When Cl8 In2 Tl1 U1 (P2/m) is calculated with r2SCAN+rVV10, the magnetization M is 0.1 μB/atom.
We ran r²SCAN on Fe1 Mn4 Nb1 (F-43m) and found that its magnetization M is 0.0 μB/atom.
We ran r2SCAN+U+rVV10 on Br1 H1 Mn1 O1 (C2/m) and found that its magnetization M is 0.0 μB/atom.
When Au1 C1 Co1 La2 (P4/mmm) is calculated with r²SCAN, the magnetization M is 0.0 μB/atom.
When Ba3 Ir2 O9 Y1 (P-3m1) is calculated with r²SCAN, the magnetization M is 0.2 μB/atom.
When Ge2 Ir1 U1 (Immm) is calculated with r²SCAN, the magnetization M is 0.0 μB/atom.
We ran r²SCAN on Ac1 Cu3 F12 Li4 (Im-3) and found that its magnetization M is 0.1 μB/atom.
When In3 Na3 O8 Rh1 (R-3m) is calculated with r²SCAN, the magnetization M is 0.1 μB/atom.